GGA-PBEsol run on InGa5N6 (space group Cm), under biaxial strain of -0.5% in the (001) plane finished: m_h* (harmonic average over directions) = 0.399 m0, strain-induced change in total energy = 0.652 meV per atom, mean biaxial stress (tension positive) = -1.671 GPa
GGA-PBE run on ordered Hf0.5Zr0.5O2 (space group Pmmn), under biaxial strain of +0.8% in the (001) plane (remark: doubtful) finished: m_h* (harmonic average over directions) = 1.508 m0
r²SCAN run on SnSi5C6 (space group Cm), under biaxial strain of -1.2% in the (001) plane finished: m_h* (harmonic average over directions) = 0.524 m0
optB88-vdW run on MgZn3S2Se2 (space group P3m1) finished: m_h* (harmonic average over directions) = 0.441 m0
GGA-PBEsol run on ordered Cd0.25Zn0.75S (space group P3m1), +3% biaxial strain in (0001), no Poisson relaxation finished: m_h* (harmonic average over directions) = 0.495 m0, strain-induced change in total energy = 16.74 meV per atom, mean biaxial stress (tension positive) = 4.366 GPa
GGA-PBEsol run on ordered Mg0.125Zn0.875O (space group Amm2) finished: m_h* (harmonic average over directions) = 0.481 m0
GGA-PBE run on ordered MoSe1.5Te0.5 (space group P3m1), under biaxial strain of +2.4% in the (0001) plane finished: m_h* (harmonic average over directions) = 0.961 m0
PBE+D3(BJ) run on ordered Sb2S1.5Se1.5 (space group Pmc2_1), ε_[001] = +3.6%, uniaxial finished: m_h* (harmonic average over directions) = 0.591 m0, strain-induced change in total energy = 3.063 meV per atom, uniaxial normal stress (compression negative) = 1.059 GPa
GGA-PBEsol run on sinoite (Si2N2O), ε_[100] = +2.4%, uniaxial finished: m_h* (harmonic average over directions) = 1.755 m0
GGA-PBEsol run on MgZnPI (space group P3m1) finished: m_h* (harmonic average over directions) = 0.506 m0, Voigt–Reuss–Hill shear modulus = 11.25 GPa, VRH-averaged elastic modulus E = 30.09 GPa, stiffness matrix element C11 = 65.75 GPa, stiffness matrix element C12 = 39.14 GPa
r²SCAN run on MgZnSi2O6 (space group C2/c) (remark: doubtful) finished: m_h* (harmonic average over directions) = 4.765 m0
r²SCAN run on KAg2Cl3 (space group Immm) (remark: doubtful) finished: m_h* (harmonic average over directions) = 1.031 m0
optB88-vdW run on CsLiTa2O6 (space group Fm-3m) (remark: doubtful) finished: m_h* (harmonic average over directions) = 1.544 m0
GGA-PBEsol run on Sc5GaN6 (space group P2/m), fixed Sc5InN6 cell (remark: doubtful: the gap is so narrow that the bands may be inverted) finished: m_h* (harmonic average over directions) = 0.374 m0
optB88-vdW run on YScIn2N4 (space group Pmm2), ε_[100] = +0.8%, uniaxial finished: m_h* (harmonic average over directions) = 0.711 m0, strain-induced change in total energy = 0.750 meV per atom, uniaxial normal stress (compression negative) = 2.253 GPa
r²SCAN+rVV10 run on ordered MoS0.5Se1.5 (space group P-3m1) finished: m_h* (harmonic average over directions) = 0.903 m0
r²SCAN run on BiSbSe3, sheet (remark: doubtful) finished: m_h* (harmonic average over directions) = 1.067 m0
GGA-PBE run on CaSrSn2O6 (space group Pmm2) (remark: doubtful) finished: m_h* (harmonic average over directions) = 1.460 m0
GGA-PBE run on NaLi2Bi3S6 (space group C2/m), +3% biaxial strain in the (010) plane, other dimensions held (remark: doubtful) finished: m_h* (harmonic average over directions) = 0.681 m0
GGA-PBEsol run on Ga4Al4P7As (space group P3m1), ε_[0001] = -0.5%, uniaxial finished: m_h* (harmonic average over directions) = 0.278 m0, strain-induced change in total energy = 0.278 meV per atom, uniaxial normal stress (compression negative) = -0.811 GPa
GGA-PBEsol run on NaLi2F3 (space group P2_1/m) (remark: doubtful) finished: m_h* (harmonic average over directions) = 3.191 m0
GGA-PBEsol run on Ca3SbPO8 (space group R3m) (remark: doubtful) finished: m_h* (harmonic average over directions) = 3.155 m0
GGA-PBEsol run on ordered AlSb0.75As0.25 (space group P-43m) finished: m_h* (harmonic average over directions) = 0.176 m0, Voigt–Reuss–Hill shear modulus = 30.76 GPa, VRH-averaged elastic modulus E = 78.30 GPa, stiffness matrix element C11 = 85.86 GPa, stiffness matrix element C12 = 43.21 GPa
RPBE run on ordered GeTe0.5Se0.5, 2D sheet, uniaxially strained by +1% along a shortest lattice vector finished: m_h* (harmonic average over directions) = 0.215 m0
GGA-PBEsol run on Sc3AlIn2N6 (space group P31m) finished: m_h* (harmonic average over directions) = 1.448 m0
GGA-PBE run on Pb2WMoO8 (space group I-4), under biaxial strain of +3% in the (100) plane (remark: doubtful) finished: m_h* (harmonic average over directions) = 1.671 m0
GGA-PBE run on Li8ZrO6 (space group R-3), 9 GPa finished: m_h* (harmonic average over directions) = 1.549 m0
DFT-LDA run on BiPSeTe2, 2D sheet finished: m_h* (harmonic average over directions) = 0.255 m0, mean in-plane stiffness (2D Young's modulus) = 80.45 N/m
PBE+D3 run on Sb4S4BrI3 (space group Pm) finished: m_h* (harmonic average over directions) = 1.008 m0
DFT-LDA run on ordered AlP0.25As0.75 (space group Pc), fixed Ga4PAs3 cell finished: m_h* (harmonic average over directions) = 0.257 m0
r²SCAN run on MoSTe, 2D sheet, uniaxially strained by +1% along a shortest lattice vector finished: m_h* (harmonic average over directions) = 3.087 m0, strain-induced change in total energy = 1.016 meV per atom, uniaxial stress (tension positive) = 0.991 N/m
DFT-LDA run on SbB5N6 (space group Cm), on the lattice of AlB5N6 finished: m_h* (harmonic average over directions) = 0.723 m0